DFT results

PBEsol predicts that Pca21-phase Hf0.5Zr0.5O2 doped with 12.5% Al and 6.25% Ti (cation-site basis) and containing 3.12% compensating O vacancies (O-site basis) (stress-free, one quasi-random Hf13Zr13Al4Ti2O62 cell, single domain, axis 1 the long one and 3 along the polarization as counted from fluorite) (remark: not checked against measurements; a more distorted form of the stress-free polar phase is lower) has a piezoelectric constant d33,f of a clamped film (along c) of -7.08 pm/V. transition-state theory on r²SCAN+rVV10 gives the reaction [C4H9S]* + HfI4 → I* + [C4H9S]HfI3 at a full inhibitor layer of butanethiol (bound by BuSH → C4H9S* + ½ H2; 5.7 per nm²), less one molecule per cell, on bare Ru(0001) surface (1.57 nm² cell, gas at 10 Pa) (remark: not checked against measurements; a lower path may exist; from a constrained structure, not a true saddle; the separated products may be too high; the top may be a constrained point on the way into the layer; with estimated vibrations) a log10 of the net rate per site in s⁻¹, ignoring competing reactions (150 °C) of -12.9, a log10 of the net rate per site in s⁻¹, ignoring competing reactions (250 °C) of -10.7 and a log10 of the net rate per site in s⁻¹, ignoring competing reactions (350 °C) of -9.2. rev-vdW-DF2//r²SCAN+rVV10 gives the reaction La(acac)* + F* + Sn(acac)2(g) → La(acac)2* + SnF(acac)(g) at a top La atom (originally bonded to 9 F) on LaF3 surface with (0001) orientation (1.33 nm² cell) (remark: not checked against measurements; a state may be metastable) a reaction energy of the ligand's uptake of -0.06 eV. r2SCAN predicts that an O atom (bonded to 3 Ga at 1.89 to 1.93 Å) in Ga2O3 in the amorphous state (defect-free, quenched sample 3) (remark: such values missed their lab check; a learned potential made the glass) has a quadrupole coupling C_Q of ¹⁷O of 6.10 MHz and a field-gradient asymmetry η of 0.27. HSE06 on r²SCAN+rVV10 geometries gives a free-standing (112) film of 6 cation layers cut from anatase (I41/amd) TiO2 (at -2% biaxial strain, bare) (remark: not checked against measurements) a surface energy (mean of both faces, relative to the equally strained crystal) of 0.94 J/m2 and a magnitude of the difference between its faces' vacuum levels of 0.00 eV. r²SCAN on HSE06 geometries gives the (H_i + Zn_Si) complex in Si (charge 0, spin 1/2, about C1 symmetry, nucleus: Si with 4 Si at 2.36 to 2.37 Å, 3.76 Å from the atom with the most spin) (remark: probably depends on the cell's size; the isotropic part lacks core polarization) an isotropic ²⁹Si hyperfine coupling a of -11.5 MHz and an axial ²⁹Si hyperfine coupling b (A∥ = a + 2b) of -4.00 MHz. r²SCAN+rVV10 gives one NH3 molecule in amorphous sp²-bonded BN (at one cell's lowest site, centred 1.93 Å from the nearest atom of the undisturbed glass, closest contact N to B 1.58 Å, at rest) (remark: the glass is a bond-switching model; bonds of the glass change; for the intact gas, which may also react with the glass) a harmonic wavenumber of the guest with the glass held still (highest mode) of 3420 cm-1, a harmonic wavenumber of the guest with the glass held still (2nd highest mode) of 3110 cm-1, a harmonic wavenumber of the guest with the glass held still (3rd highest mode) of 3090 cm-1, a harmonic wavenumber of the guest with the glass held still (4th highest mode) of 1660 cm-1, a harmonic wavenumber of the guest with the glass held still (5th highest mode) of 1590 cm-1 and a harmonic wavenumber of the guest with the glass held still (6th highest mode) of 1410 cm-1. optB88-vdW//rev-vdW-DF2 predicts that the surface reaction Si3H8(ads) + Br(ads) → SiH3SiH2SiH2(ads) + HBr(ads) on Si-terminated TiSi(210) (lattice parameters b < c < a) (remark: not checked against measurements; an adsorbate has partly split) has a reaction energy (each species adsorbed separately) of 1.08 eV. optB88-vdW on rev-vdW-DF2 geometries gives an ordered monolayer of the thiol C2H6S (R-SH → RS* + ½ H2, R = ethyl) on pristine Cu(111) (5.21 molecules per nm², 2 per cell) (remark: not checked against measurements; without the metal adatoms that real thiolates bind) a reaction energy per molecule (from the uncoated surface and the gas, negative if favourable) of -1.22 eV. HSE06 gives Li on Ga's site next to interstitial H in wurtzite GaN [P63mc] (net spin 1 μB at charge 0 and 0 μB at charge -1) (remark: such values missed their lab check) an effective phonon energy (charge 0, along the 0/-1 configuration coordinate) of 33 meV, a relaxation energy (charge -1, from the geometry of charge 0) of 0.71 eV, a Huang Rhys factor (charge -1, from the geometry of charge 0) of 16, an effective phonon energy (charge -1, along the 0/-1 configuration coordinate) of 39 meV and an emission width at 0 K (electron capture at charge 0) of 0.45 eV. r2SCAN gives a Ga atom (bonded to 4 O; 2.48 Å from the defect) at interstitial H (charge +1; as a hydroxyl; nearest metals Ga at 2.5 Å, Zn at 2.5 Å, Zn at 2.9 Å, In at 3.1 Å and In at 3.4 Å) in underdense amorphous InGaZnO4 of density 5.24 g/cm³ (remark: not checked against measurements; a learned potential made the glass; without the cell's charged background, about 0.2 eV higher per unit of positive charge; with the core hole its sign may differ) an initial-state Ga 1s binding-energy shift (relative to its element's mean in the defect-free film) of -0.27 eV and an initial-state Ga 1s binding-energy shift (relative to the same atom without the defect) of 0.29 eV. r2SCAN gives the recoil ejection of F from the surface of α-cristobalite SiO2(101) with 4.9 F per nm² (kick along the outward normal to the F atom, which has 1 F-Si bond to the surface and is outermost, 1.63 nm² cell at 0 K) a length of its F-Si bond to the surface (before the kick) of 1.57 Å, a Bader charge of the kicked F (before the kick) of -0.83 e and a mean Bader charge of the Si bonded to it (before the kick) of 3.24 e. rev-vdW-DF2 gives the CH3CH2CHC/Pt(111) adsorption system (remark: this method missed its lab check) a formation energy (against CH4(g) and H2(g)) of 2.48 eV. rev-vdW-DF2 predicts that Al(C2H5)2(MeCp) adsorbed on Al/Sc-terminated Al3Sc(111) (remark: this method missed its lab check on binding energies) has a harmonic free energy of adsorption at 10 Pa (200 °C) of -0.23 eV, a harmonic free energy of adsorption at 10 Pa (300 °C) of 0.07 eV and a harmonic free energy of adsorption at 10 Pa (400 °C) of 0.37 eV. RPBE on r²SCAN+rVV10 geometries predicts that a shorted capacitor of polar (Pca21) Hf0.5Zr0.5O2 (001) between W(110) electrodes (8 cation planes thick, ordered alloy, bcc W strained to fit the film, abrupt single-domain model, polarization counted from cubic fluorite, with Y in place of all the outermost cations and 1/2 O removed for each outermost cation at its top interface, polarized away from the top interface) (remark: the same calculation in HSE06 missed its lab check) has an electron barrier (interface that the polarization points away from) of 2.37 eV, an electron barrier (interface that the polarization points toward) of 1.73 eV, a hole barrier (interface that the polarization points away from) of 1.79 eV and a hole barrier (interface that the polarization points toward) of 2.43 eV. detailed balance with unit sticking on r²SCAN+rVV10//rev-vdW-DF2 gives NO on Co/Si-terminated CoSi(100) (remark: the same calculation in rev-vdW-DF2 missed its lab check on binding energies; the slab's lower magnetic state isn't used) a log10 of the desorption rate constant in s⁻¹ (200 °C) of -10.1, a log10 of the desorption rate constant in s⁻¹ (300 °C) of -5.6 and a log10 of the desorption rate constant in s⁻¹ (400 °C) of -2.4. ωB97M-V//ωB97X-D3(BJ) gives the gas-phase dissociation SnFBr⁺ → SnBr⁺ + F (remark: not checked against measurements) a dissociation energy at 0 K of 2.03 eV. r²SCAN+rVV10 gives the removal of one surface atom as AlF3(g) on HF/a-Al2O3 (coverage 5.4 nm⁻², clean starting surface) (1.11 nm² cell) (remark: not checked against measurements; a rebuilt layer, which a real surface needn't reach; an upper bound; one patch of a glass that a learned potential made; the slab may be too thin) a removal energy (at the easiest site found, with any ligands taken from the surface) of 5.78 eV. r²SCAN+rVV10 predicts that MoCl5 adsorbed on a full inhibitor layer of acetic acid (bound by AcOH → C2H3O2* + ½ H2; 7.4 per nm²) on bare W(110) (1.48 nm² cell) (remark: not checked against measurements; the adsorbed precursor is ionized, so this holds only at about one per cell) has a molecular adsorption energy (negative if bound) of -1.84 eV. scalar-relativistic LDA predicts that a single gas-phase pair of neutral Zn and Pt atoms (lowest electronic state found, head-on collision, by centre-of-mass energy) (remark: not checked against measurements) has a distance of closest approach (at 300 eV) of 0.885 Å, a distance of closest approach (at 1000 eV) of 0.662 Å and a distance of closest approach (at 3000 eV) of 0.4893 Å. transition-state theory on ωB97M-V//r²SCAN+rVV10 predicts that the reaction [C2H3O2]* + Hf(OtBu)4 → OtBu* + [C2H3O2]Hf(OtBu)3* (Hf(OtBu)4 = tetrakis(tert-butoxo)hafnium) at a full inhibitor layer of acetic acid (bound by AcOH + OH* → C2H3O2* + H2O; 6.7 per nm²) on non-crystalline HfO2 with 6.7 surface OH groups per square nanometer (1.19 nm² cell, gas at 10 Pa) (remark: not checked against measurements; crowded by its periodic images; from a constrained structure, not a true saddle; one patch of a glass that a learned potential made; other bonds change too; the product can fall back, so it assumes a further step that takes 1 s; with estimated vibrations) has a log10 of the net rate per site in s⁻¹, ignoring competing reactions (150 °C) of -29.0, a log10 of the net rate per site in s⁻¹, ignoring competing reactions (250 °C) of -27.5 and a log10 of the net rate per site in s⁻¹, ignoring competing reactions (350 °C) of -26.5. PBEsol ΔSCF on r²SCAN+rVV10 geometries predicts that a surface Mo atom (bonded to O and 10 Mo, and to Cl of the adsorbate; 1.1 Å below the adsorbate-free surface's top heavy atom; one of 2 alike) beside reacted SiH2Cl2 (split into ClH2Si (on O) and Cl (on Mo)) on Mo(110), with half a layer of O in threefold hollows (2×1) (coverage 0.89 per nm²) (remark: its lab check passed, but had no case like this; other products may be lower) has a core-level Mo 3d5/2 binding energy (from the Fermi level, calibrated to one measured line) of 228.06 eV and a core-level Mo 3d5/2 binding-energy shift (relative to the substrate's own line) of 0.16 eV. RPBE//rev-vdW-DF2 gives Zn(C2H5)Cl* → Zn(C2H5)* + Cl* on Ir(111) an energy of the transition state relative to the gas-phase reactant of -0.54 eV. transition-state theory on ωB97M-V//PBE0-D3(BJ) gives the gas-phase reaction ZnH(OMe) → Zn + MeOH (remark: not checked against measurements) a log10 of the high-pressure rate constant in s⁻¹ (200 °C) of -15.6, a log10 of the high-pressure rate constant in s⁻¹ (300 °C) of -10.5 and a log10 of the high-pressure rate constant in s⁻¹ (400 °C) of -6.8.